DFT results

Q: What does PBEsol give for a sheet of ZrTiS2Se2 (+1% uniaxial strain in its plane, at right angles to a shortest lattice vector)?
A: The unit-cell parameter a is 3.540 Å, the cell parameter along the b axis is 6.228 Å, the average nearest-neighbor distance is 2.488 Å, the thickness between the outermost atoms is 3.150 Å, the smallest first-neighbour distance of selenium is 2.557 Å and the longest Se bond length in the first coordination shell is 2.667 Å.

Task: estimate the r2SCAN result for α-copper indium diselenide.
Answer: unit-cell parameter a 5.804 Å, c 11.67 Å, theoretical density 5.681 g/cm3, average nearest-neighbor distance 2.473 Å, smallest first-neighbour distance of copper 2.423 Å and longest Cu bond length in the first coordination shell 2.423 Å
In the lab, it shows a = 5.782 Å (chalcopyrite) and a density of 5.77 g/cm³ (chalcopyrite).

Task: estimate the PBE result for LaTiSi2 in Pmn2_1 ((001)-plane biaxial strain: +1%).
Answer: unit-cell parameter a 3.809 Å, cell parameter along the b axis 7.838 Å, c 5.390 Å, theoretical density 5.014 g/cm3, average nearest-neighbor distance 2.647 Å and smallest first-neighbour distance of lanthanum 2.980 Å

Q: What does r2SCAN give for Ti8CN3 in P2/m (at 12 GPa)?
A: The unit-cell parameter a is 4.881 Å, the cell parameter along the b axis is 3.006 Å, the c is 9.729 Å, the theoretical density is 5.082 g/cm3, the average nearest-neighbor distance is 2.039 Å and the smallest first-neighbour distance of titanium is 2.033 Å.

Task: estimate the PBEsol result for TaWTiN3 in P-6.
Answer: unit-cell parameter a 5.096 Å, c 2.818 Å, theoretical density 11.91 g/cm3 and average nearest-neighbor distance 2.046 Å

Task: estimate the PBE result for cubic PbHfO3 in Pm-3m.
Answer: unit-cell parameter a 4.153 Å, theoretical density 10.06 g/cm3, average nearest-neighbor distance 2.248 Å and shortest Pb–X distance (X any atom) 2.936 Å

Q: What does PBE give for TbCr4P2 in Pnnm?
A: The unit-cell parameter a is 6.532 Å, the cell parameter along the b axis is 7.450 Å and the c is 3.919 Å.

Task: estimate the PBEsol result for Ni4Cd3Si3 in Pm.
Answer: unit-cell parameter a 5.468 Å, cell parameter along the b axis 3.885 Å, c 6.817 Å, theoretical density 7.525 g/cm3, average nearest-neighbor distance 2.395 Å and angle β between the conventional lattice vectors a and c 90.22 degrees